* hydroxylated rutile SnO2(110), with 4.7 terminal OH and 4.7 bridging OH per nm², tetrakis(dimethylamido)hafnium adsorbed on a full inhibitor layer of (dimethylamino)trimethylsilane (bound by SiMe3(NMe2) + H* → SiC3H9* + C2H7N; 2.3 per nm²), 1.29 nm² cell, gas at 10 Pa: transition-state theory on rev-vdW-DF2//r2SCAN+rVV10 (remark: not checked against measurements; sensitive to the slab's thickness; with estimated vibrations) log10 of the equilibrium fractional coverage by the intact molecule, ignoring reactions (250 °C) -10.7
* amorphous HfO2 with 6.7 OH per nm², reaction O-H* + LaCp3 → O-La(C5H5)2* + CpH (LaCp3 = tris(cyclopentadienyl)lanthanum) at a full inhibitor layer of (dimethylamino)trimethylsilane (bound by SiMe3(NMe2) + H* → SiC3H9* + C2H7N; 2.5 per nm²), 1.19 nm² cell, gas at 10 Pa: transition-state theory on r2SCAN+rVV10 (remark: not checked against measurements; one patch of a glass that a learned potential made; with estimated vibrations) Arrhenius activation energy of the reaction from the adsorbed state (250 °C) 2.01 eV, log10 of the prefactor of the reaction from the adsorbed state in s⁻¹ (250 °C) 11.5, log10 of the rate constant of the reaction from the adsorbed state in s⁻¹ (250 °C) -7.9, log10 of the reverse rate constant in s⁻¹ (250 °C) 8.5, log10 of the reaction probability per collision (250 °C) -15.6
* (0001) face of ruthenium with atomic oxygen adsorbed in one of every four hcp hollows (2×2 periodicity), reaction O-[C3H9Si]* + Hf(NMe2)4 → O-Hf(NMe2)3* + [C3H9Si]NMe2 (Hf(NMe2)4 = tetrakis(dimethylamido)hafnium) at a full inhibitor layer of (dimethylamino)trimethylsilane (bound by SiMe3(NMe2) → SiC3H9* + C2H6N*; 1.1 per nm²), 1.76 nm² surface unit cell: r2SCAN+rVV10 (remark: an unconfirmed saddle) Bader charge of the reacting O atom at the transition state -1.49 e, Bader charge of the reacting Si atom at the transition state 2.99 e, Bader charge of the reacting Hf atom at the transition state 2.57 e, Bader charge of the reacting N atom at the transition state -1.25 e
* bare cubic TaN(100), distorted, reaction [C2H3O2]* + Ta(NMe2)5 → NMe2* + [C2H3O2]Ta(NMe2)4* (Ta(NMe2)5 = pentakis(dimethylamido)tantalum) at a full inhibitor layer of acetic acid (bound by AcOH → C2H3O2* + ½ H2; 5.2 per nm²), in-plane cell area 1.54 nm², pressure of the gas 10 Pa: transition-state theory on optB88-vdW//r2SCAN+rVV10 (remark: not checked against measurements; a structure isn't fully relaxed; from a constrained structure, not a true saddle; the ideal slab's distortion is peculiar to this cell; with estimated vibrations) log10 of the reaction probability per collision (250 °C) -41.0